According to DFT-PBEsol, silver diffusing through bulk copper (remark: the same calculation in r2SCAN missed its lab check) has an energy difference between substitutional Ag and the most stable state of Ag there of 0.00 eV and a relative energy of the substitutional Ag–vacancy pair on Cu sites, referenced to the most stable Ag state there of 1.11 eV. At the DFT-r2SCAN level, HfO₂ with the monoclinic P21/c structure, La acceptors on 6.25% of the cation sublattice, O-site vacancies (1.56%) providing charge compensation (polar-phase (111) in-plane lattice, ε∥ = +3%, this phase in its lowest-energy epitaxial orientation, single quasirandom Hf₃₀La₂O₆₃ supercell) (remark: not checked against measurements) shows a shortest edge length of the pseudo-cubic unit cell of 5.015 Å, an intermediate edge length of the pseudocubic cell of 5.186 Å and a longest pseudocubic axis of 5.351 Å. According to r2SCAN+rVV10, the band of the Si-O stretch of OH bonded to Si (mixed with the motion of the slab's own bonds; bend of OH bonded to Si; the lower in wavenumber of 2 such; 2 modes per cell) at the reacting site after the step Mg-O-H* + HfCl4 → Mg-O-HfCl3* + HCl (earlier: MgCp2 binds at O-H and loses Cp as CpH, then H2O replaces the grafted group's Cp with OH, releasing CpH) on OH-terminated α-cristobalite SiO₂(101) with 4.9 single Si-OH groups per nm² (1.6 nm² surface cell) (remark: such values missed their lab check in r2SCAN+rVV10; the product may have lower forms) has an ω_harm (intensity-weighted mean) of 927 cm-1 and a harmonic frequency with H replaced by D of 923 cm-1. According to PBEsol on rescaled r2SCAN geometries, a pair of boron and carbon interstitials in Ru in P6₃/mmc, #194 (96 atoms in the defect-free supercell) (remark: not checked against measurements; may not be converged with the cell's size) has an Eb of the most stable configuration found (Eb > 0 for attraction) of 0.038 eV. According to DFT-r2SCAN, Si-site-doped SiGe (F-43m) with 3.7×10²⁰ Mn atoms per cm³ (1.56% of that sublattice) (long-range-ordered alloy, regularly spaced neutral dopants, constrained to the pristine r2SCAN cell, no SO coupling) (remark: not checked against measurements; its carriers are neither clearly free nor bound; the valence band edge is ill-defined) has an energy of the lowest majority-spin VBM-derived level relative to the undoped VBM of -0.189 eV, a spectral weight of the lowest level of the split valence band edge (majority spin) of 63 %, a shift of the second-lowest majority-spin VBM-derived level upon doping of 0.511 eV and a majority-spin spectral weight of the second-lowest VBM sublevel of 35 %. At the DD-r2SCAN level, gallium-site calcium in monoclinic Ga₂O₃ (Ga site with 6 O ligands, mean bond length 2.00 Å, net spin moment 1 μB when the charge is 0 and 0 μB when it is -1) (remark: the host also self-traps holes; such values missed their lab check) shows a classical (Franck-Condon) emission energy for radiative hole capture at charge -1 of 0.35 eV and a vertical photoionisation energy for hole release from charge state 0 of 3.01 eV. According to r2SCAN with semicore states, an O atom (bonded to 2 Ga and 2 Zn at 1.87 to 2.17 Å) in amorphous Ga-Zn-O with Ga:Zn = 2:1 (defect-free, melt-quenched sample 5) (remark: such values missed their lab check; a learned potential made the glass) has a ¹⁷O quadrupole coupling constant (C_Q) of -4.46 MHz. At the ωB97X-D3(BJ) level, the reaction of RuCl₄ with SiHCl₃ to form Ru(SiCl₃)Cl₃ and HCl in the gas phase (remark: a ground state's spin is unsure) shows a Δ‡S at 298 K and 1 bar (singlet PES, referenced to separated reactants) of -169.4 J/(mol K) and a ZPE(TS) − ΣZPE(isolated reactants) for the singlet path of -1.4 kJ mol⁻¹. According to RPBE, S substituting for Al at the Σ5 (310)[001] symmetric tilt grain boundary in IrAl with the CsCl structure (A = 0.85 nm² per solute) (remark: not checked against measurements; the solute relaxes over 1 Å off that site) has a segregation energy at the most stable site, relative to a substitutional site in bulk IrAl (negative = favorable segregation) of -2.05 eV. At the DFT-PBEsol level, the band of the rock of CH3 bonded to three Mo (the higher in wavenumber of 2 such; one mode per cell) at the reacting site after the step GaMe3 → GaMe2* + Me* on pristine Mo(110) slab (1.1 nm² surface cell) (remark: not checked against measurements; the product may have lower forms) shows an out-of-plane IR intensity per cell of 0.0 km/mol. At the DD-r2SCAN level, gallium-site iron complexed with the nitrogen vacancy in wurtzite GaN in P6₃mc, #186 (total spin moment of 5 μB in the +3 charge state and 4 μB in the +2 charge state, with a metastable structure in the +2 charge state) (remark: such barriers missed their lab check, and real ones can be far lower) shows a height of the crossing point above the initial-state minimum in the configuration coordinate diagram, hole capture at q = +2 of 0.05 eV and a Marcus barrier for hole capture in charge state +2 of 0.06 eV. According to ωB97M-V//r2SCAN+rVV10, a neutral Si atom on C's site in H-covered diamond(110) (1.07 nm² cell) (remark: r2SCAN+rVV10 missed its lab check) has a segregation energy from the fifth atomic layer to the top atomic layer (negative if favourable) of -2.00 eV, a segregation energy from the fifth to the second atomic layer (negative if favorable) of -0.80 eV, a segregation energy from the fifth to the third atomic layer (negative if favorable) of -0.19 eV and an energy change on moving the substituent from the fifth atomic layer to the fourth (negative if favourable) of -0.04 eV. According to HSE06 on r2SCAN geometries, an O atom (bonded to 1 In and 3 Zn; 2.86 Å from the defect) at an O vacancy holding two H (charge 0; as two H on metals; the missing O was bonded to 1 In, 1 Ga and 1 Zn; nearest metals Ga at 1.7 Å, Zn at 2.0 Å, In at 2.6 Å, Zn at 3.0 Å and In at 3.6 Å) in reduced-density amorphous InGaZnO₄ (ρ = 5.24 g cm⁻³) (remark: such values missed their lab check; a learned potential made the glass; includes a lasting rearrangement of the glass) has a ¹⁷O quadrupole coupling constant (C_Q) of 2.97 MHz. According to r2SCAN+rVV10, the ligand transfer F* + SiBr4 → Br* + SiFBr3, which hands Br to a top Hf atom (originally bonded to 6 F) on (100) HfF₄ surface (1.52 nm² supercell) has a Bader charge on the reacting Hf atom in the transition state of 2.86 e, a Bader charge on the reacting F atom in the transition state of -0.85 e, a Bader charge on the reacting Si atom in the transition state of 2.70 e and a Bader charge on the reacting Br atom in the transition state of -0.56 e. At the PBEsol ΔSCF on r2SCAN+rVV10 geometries level, a surface O atom (bonded to H and Zr, and to Zr of the adsorbate; 0.4 Å above the adsorbate-free surface's top heavy atom) beside intact adsorbed ZrCp(NMe2)3 on hydroxylated monoclinic ZrO2(-111), with 4.5 bridging OH per nm² (coverage 0.75 per nm²) (remark: its lab check passed, but had no case like this; partly dissociated, with a bond stretched by over 18%; a bond of the surface opens) shows a BE(O 1s) relative to E_vac of the surface prior to adsorption (single-line experimental calibration) of 535.94 eV and a ΔEB(O 1s) relative to the substrate line of 1.11 eV. At the DFT-HSE06 level, an interstitial aluminum atom in clausthalite (PbSe) (remark: a further charge may be stable; a lower state may be missing; this method missed its lab check) shows a highest thermodynamically stable charge state of 3 e and a q_min (lowest stable charge state) of 0.00 e.